Simulation summary

OSYb2 in P4/mmm, #123; DFT (PBEsol) (remark: 4f levels left out); harmonic mean of the directional hole effective masses: 0.472 mₑ
Sr2BN2I in R-3m; GLLB-SC (remark: doubtful); harmonic mean of the directional hole effective masses: 3.122 mₑ
CdO4Zn3 in Cm, #8, P1 order with 46% unlike pairs; DFT (PBEsol) (remark: doubtful: the gap is so narrow that the bands may be inverted); harmonic mean of the directional hole effective masses: 0.223 mₑ
HgS2Zn in P63mc, #186, at 1.5 GPa; DFT (PBE); harmonic mean of the directional hole effective masses: 0.177 mₑ